First-principles data

1. clean ($\bar{1}$11)-oriented monoclinic ZrO$_{2}$ surface, surface Zr atom (bonded to 6 O, and to C and F of the adsorbate; 1.3 Å below the adsorbate-free surface's top heavy atom) beside intact adsorbed hexafluorobutadiene, adsorption density 0.75 nm⁻²: r2SCAN+rVV10 (remark: at best metastable, as a reacted form is lower) smallest bonded Zr–O distance 2.11 Å, longest Zr-O bond distance 2.23 Å, Zr–C bond length to the adsorbate 2.46 Å, Zr–F bond length to the adsorbate 2.71 Å